Q: What does PBEsol give for In2CO in R-3m?
A: The volume per atom is 13.4 Å³/atom.

Q: What does PBE give for Hg2MnS3 in I-4m2 (under biaxial strain of +1.5% in the (100) plane)?
A: The largest atomic spin magnetic moment is 4.306 μ_B.